Calculated properties

HSE06 on r2SCAN geometries run on amorphous InGaZnO4 (cooled at 3 K/ps), O atom (bonded to 1 In, 2 Ga and 1 Zn; 3.81 Å from the defect) at interstitial H (charge -1; as a hydroxyl; nearest metals Zn at 2.4 Å, Ga at 2.5 Å, In at 2.6 Å, In at 2.7 Å and Zn at 3.0 Å) (remark: such values missed their lab check; a learned potential made the glass; it may ionize in a larger cell; metals trap two of the electrons, and in HSE06 such forms are almost never as stable as charge +1; includes a lasting rearrangement of the glass) finished: quadrupole coupling C_Q of ¹⁷O = 3.40 MHz